{"formula": "AgZn2GaSe4", "sg": "I-4", "xc": "r2SCAN meta-GGA", "crystal density [g/cm^3]": 5.45, "E_compound − E_competing phases [meV per atom]": 21, "cohesive energy [eV per atom]": 3.02}
{"formula": "AuCrTeSe", "sg": "R3m", "xc": "HSE06 hybrid DFT", "maximum local moment m_max [μ_B]": 3.10, "saturation magnetic polarisation Js [T]": 0.00, "energy by which FM order is favored over the best competing order [meV per magnetic atom]": -1}
{"formula": "Al3BC", "sg": "P6_3/mmc", "xc": "r2SCAN+rVV10", "maximum eigenvalue of the hole effective-mass tensor [m0]": 3.76, "separation ΔE between the top valence band and the next lower band at the hole band edge [eV]": 0.00, "smallest splitting between the lowest and next conduction bands near the conduction band minimum [eV]": 0.28, "smallest energy separation to the next band among states near the valence band maximum [eV]": 0.00, "limited conduction-band density-of-states mass [m0]": 0.66}
{"formula": "SrIBrF", "sg": "C2/m", "xc": "r2SCAN meta-GGA", "computed band gap Eg [eV]": 1.9}
{"formula": "Pb3O(BO3)F", "sg": "Pbcm", "xc": "r2SCAN meta-GGA", "clamped-ion permittivity ε∞ computed with the r2SCAN functional": 4.57}
{"formula": "YI3", "sg": "R-3", "xc": "the Bethe-Salpeter equation (on r2SCAN's bands)", "first bright exciton's total oscillator strength [per nm³]": 1.17, "exciton singlet–triplet splitting [meV]": 49.3, "lowest singlet exciton binding energy from the Bethe–Salpeter equation [eV]": 0.704, "E(first bright exciton) − E(S1) [meV]": 230}
{"formula": "Li2VO2N", "sg": "C2/c", "xc": "r2SCAN+rVV10", "atomic volume [Å^3/atom]": 11}
{"formula": "CrB-type ThPt", "xc": "linear response in PBEsol", "λ": 0.36}